At the r2SCAN level, monoclinic Ca3 In7 Pd4 (C2/m) shows an unscreened Drude plasma energy of 4.08 eV, a lowest of the three principal unscreened plasma energies of 3.44 eV, a lowest-energy plasmon of 11.26 eV, a −ε_1/ε_2 at 633 nm of 0.88, a fraction of incident sunlight absorbed by an opaque specimen of 30 % and a luminous transmittance T_lum for a 10 nm thin film of 29 %.
According to r2SCAN with spin–orbit coupling, Cs2Ni3Te4 (Fmmm) has a hole-band spin splitting of 0.00 meV, a linear spin-splitting coefficient for holes of 0.00 eV Å, a SOC-induced conduction-band spin splitting of 0.00 meV and a k-linear conduction-band spin-splitting coefficient of 0.00 eV Å.
According to r2SCAN, monoclinic Al4 Fe3 Ni1 (P2/m) has an intraband plasma frequency of 2.32 eV, an rms band velocity at the Fermi level of 2.54 ×10⁵ m/s, an interconnect figure of merit ρλ of 25.4 ×10⁻¹⁶ Ω m², a minimum plasma energy ħω_p of 2.15 eV, a Drude plasma energy (maximum over directions) of 2.62 eV and a resistivity × MFP along the best axis of 20.7 ×10⁻¹⁶ Ω m².
At the r2SCAN level, orthorhombic Ba3 Ga1 Ge2 In1 (Imm2) (remark: metallic, and in good metals electrons carry most of the heat) shows a Pugh ratio (K/G) of 1.59, a longitudinal sound velocity of 3.49 km s⁻¹, a v_t of 2.04 km s⁻¹, an average sound velocity of 2.26 km s⁻¹, a Debye characteristic temperature of 210 K and a minimum lattice thermal conductivity κ_min of 0.41 W m-1 K-1.
At the r2SCAN level, monoclinic Ag2 Ba3 Ga2 (C2/m) shows a real part of the dielectric function at 633 nm of -2.4 and an imaginary dielectric function ε_2(633 nm) of 12.
At the r2SCAN level, monoclinic Li5 O6 Os1 (C2/m) shows an E_coh with spin-orbit coupling of 4.59 eV per atom.
At the r2SCAN+rVV10 level, rhombohedral Se1 Y3 (R-3m) shows a mean net atomic charge of Se from Bader analysis of -1.56 e.
According to r2SCAN, hexagonal Ca1 Zn5 (P6/mmm) has a mean net atomic charge of Ca from Bader analysis of 1.37 e and a mean net atomic charge of Zn from Bader analysis of -0.27 e.
At the r2SCAN level, orthorhombic Ca1 La1 Pd1 Zn1 (Amm2) shows a real part of the dielectric function at 633 nm of -6.0 and an imaginary dielectric function ε_2(633 nm) of 12.
According to r2SCAN+rVV10, rhombohedral Ho1 Rb1 S2 (R-3m) has an E_form of -2.18 eV per atom.
At the r2SCAN+rVV10 shifted to the HSE06 gap level, cubic Au1 Ba1 Ca1 Sb1 (F-43m) shows a direct-transition absorption coefficient α(589 nm) of 38 per μm and a maximum theoretical PV efficiency for a 0.5-micrometer-thick absorber (direct absorption only) of 17.0 %.
According to r2SCAN, LiZn(SO4)F (Pnma) has an EFG tensor eigenvalue V_zz for Li of 0.074 ×10²¹ V/m², a (V_xx − V_yy)/V_zz at the Li site of 0.80, an unsigned quadrupole coupling constant (QCC) of Li of 0.072 MHz, a highest zero-field quadrupole resonance frequency of the Li nuclei of 0.039 MHz, an EFG tensor eigenvalue V_zz for Zn of 3.65 ×10²¹ V/m² and a (V_xx − V_yy)/V_zz at the Zn site of 0.88.
At the r2SCAN level, Pd2PtAg (Cmmm) shows a single-crystal elastic constant C44 of 82.3 GPa, a single-crystal elastic constant C55 of 39.0 GPa and a single-crystal elastic constant C66 of 83.3 GPa.
According to r2SCAN, MnPt3 (P63/mmc) has a shear modulus G of 73.1 GPa, an elastic modulus of 197 GPa, a Poisson ratio (ν) of 0.35, a volumetric mass density of 17.6 g cm⁻³, a hydrostatic bulk modulus of 219 GPa and a universal elastic anisotropy index of 0.33.
At the r2SCAN+rVV10 level, alpha-NaOH (Cmcm) shows an EFG tensor eigenvalue V_zz for Na of 1.63 ×10²¹ V/m², a (V_xx − V_yy)/V_zz at the Na site of 0.02, an unsigned quadrupole coupling constant (QCC) of Na of 4.11 MHz, a highest zero-field quadrupole resonance frequency of the Na nuclei of 2.05 MHz, an EFG tensor eigenvalue V_zz for O of 14.5 ×10²¹ V/m² and a (V_xx − V_yy)/V_zz at the O site of 0.01.
According to r2SCAN+rVV10, orthorhombic Cs1 Cu2 I3 (Cmcm) has a mean net atomic charge of Cs from Bader analysis of 0.83 e, a mean net atomic charge of Cu from Bader analysis of 0.36 e and a mean net atomic charge of I from Bader analysis of -0.52 e.